When NaPuWO4(SeO4) (I-4) is calculated with r2SCAN+U, the other spins edge below the valence band top is 2.59 eV and the other spins edge above the conduction band bottom is 0.68 eV. When PtAsP (P21/c) is calculated with HSE, the calculated band gap is 0.00 eV. We ran r²SCAN on Ba3LaZnWReO12 (R3m) and found that its calculated band gap is 2.62 eV. We ran r²SCAN on CaScPd2 (P4/mmm) and found that its colour CIELAB (L*) is 78, its colour CIELAB (a*) is 7, its colour CIELAB (b*) is 13 and its colour CIELAB (C*) is 14. When CsTlBr3 (R-3) is calculated with r2SCAN+rVV10 shifted to the HSE06 gap, the refractive index at 589 nm (across c) is 1.20 and the refractive index at 589 nm (along c) is 1.46. We ran r²SCAN on Ti4Ta4Mo3 (C2/m) and found that its reflectance (450 nm) is 53 %, its reflectance (550 nm) is 55 %, its reflectance (633 nm) is 58 % and its reflectance (650 nm) is 58 %. When BaCuAgGe2 (I-4m2) is calculated with r²SCAN, the formation energy is -0.32 eV per atom. When La2Pd4Sn3Ge (P-4m2) is calculated with r²SCAN, the width of hyperbolic range is 0.00 eV and the mean interband ε2 from 800 to 2500 nm is 31.